First-principles data

r2SCAN meta-GGA predicts that CaBa3Te2O9 (P-3m1) has an average Ba Bader charge of 1.61 e, an average Ca Bader charge of 1.58 e, an average Te Bader charge of 2.78 e and an average O Bader charge of -1.33 e. r2SCAN+rVV10 predicts that C11H16Cl3N5Pd (P-1) has an average Pd Bader charge of 0.78 e, an average C Bader charge of 0.39 e, an average N Bader charge of -1.27 e, an average H Bader charge of 0.17 e and an average Cl Bader charge of -0.49 e. r2SCAN+rVV10 predicts that PuLaK2Se4 (P2/m) has an average K Bader charge of 0.80 e, an average La Bader charge of 1.85 e, an average Pu Bader charge of 1.75 e and an average Se Bader charge of -1.30 e. r2SCAN meta-GGA predicts that Ho2Au (Pnma) has an average Ho Bader charge of 1.35 e and an average Au Bader charge of -2.70 e. r2SCAN+U gives SrCu(SeO4)2 (P-1) an average Sr Bader charge of 1.72 e, an average Cu Bader charge of 1.37 e, an average Se Bader charge of 2.93 e and an average O Bader charge of -1.12 e. r2SCAN meta-GGA gives Zn4CuPt3 (I4/mmm) an average Pt Bader charge of -0.78 e, an average Cu Bader charge of 0.11 e and an average Zn Bader charge of 0.56 e. r2SCAN meta-GGA predicts that Sn2RuCa2 (C2/m) has an average Ca Bader charge of 1.37 e, an average Ru Bader charge of -1.02 e and an average Sn Bader charge of -0.86 e. r2SCAN meta-GGA predicts that PtRb2Cs2O4 (C2/m) has an average Cs Bader charge of 0.81 e, an average Rb Bader charge of 0.83 e, an average Pt Bader charge of 1.17 e and an average O Bader charge of -1.11 e. r2SCAN meta-GGA predicts that MoAg2O4 (Cm) has an average Ag Bader charge of 0.71 e, an average Mo Bader charge of 2.73 e and an average O Bader charge of -1.04 e. r2SCAN meta-GGA predicts that ScAcSrO4 (I4mm) has an average Sr Bader charge of 1.58 e, an average Sc Bader charge of 2.04 e, an average Ac Bader charge of 2.23 e and an average O Bader charge of -1.46 e. r2SCAN meta-GGA predicts that c-BN has an average B Bader charge of 2.26 e and an average N Bader charge of -2.26 e. r2SCAN+rVV10 gives Y4ZnSe2 (C2/m) an average Y Bader charge of 1.36 e, an average Zn Bader charge of -2.14 e and an average Se Bader charge of -1.64 e.